orthorhombic LaScO3(100) covered by fcc Pd(100); r2SCAN+rVV10 (remark: this method failed a lab check: work of separation); work of separation: 1.59 J/m²
Y3Co (Pnma, No. 62); r²SCAN; computed band gap: 0.0 eV [experiment: band gap = 0 eV (a metal, no gap)]
cubic Sc2O3(100) on tetragonal ZrO2(001); r2SCAN+rVV10 with HSE06 band edges; valence offset (film less substrate): 0.659 eV; conduction offset (film less substrate): 0.652 eV
hexagonal SrCuAs(11-20) covered by hexagonal Sr(0001); r2SCAN+rVV10 (remark: this method failed a lab check: work of separation); work of separation: 1.34 J/m²